Cu2Zn4AlSi (space group P-6m2), using the Pt2Zn4AlSi cell parameters; r2SCAN; mean distance to the closest neighbouring atom 2.519 Å; ⟨dNN⟩ (Cu site, 11-fold coordination) 2.657 Å
Ag2YBiTe4 (space group P2/m), using the Na2YBiTe4 cell parameters; r2SCAN; mean distance to the closest neighbouring atom 3.170 Å; ⟨dNN⟩ (Ag site, 6-fold coordination) 3.192 Å